Within r²SCAN+rVV10, (Sc + W)-doped rutile TiO2 (16-f.u. cell, Ti sites substituted with 2 Sc and 1 W) (lowest-energy configuration found, relaxed to zero stress, space group Cm, parent rutile axes with a ≤ b) (remark: not checked against measurements; the rutile cell can't hold a distortion that may lower it; functionals disagree on how polar it is; undoped rutile TiO2 comes out much too soft; includes local shifts around the defects) is found to have a mean Ti polar displacement ⟨ua⟩ of 0.015 Å, a mean Ti polar displacement ⟨ub⟩ of 0.015 Å and an average polar displacement of Ti along c of 0.028 Å.
layered perovskite Sr4Ti3O10 (Ruddlesden-Popper) with 1 La in place of Sr and 1 Sc in place of Ti for every 2 formula units (lowest-energy configuration found, zero stress, SG P1, ideal RP-cell axes a ≤ b) was studied in LDA (remark: not checked against measurements; the Ruddlesden-Popper cell can't hold tilts that may lower it; includes local shifts around the defects), where its mean Ti polar displacement ⟨ua⟩ equals 0.004 Å, its mean Ti polar displacement ⟨ub⟩ equals 0.015 Å and its average polar displacement of Ti along c equals 0.025 Å.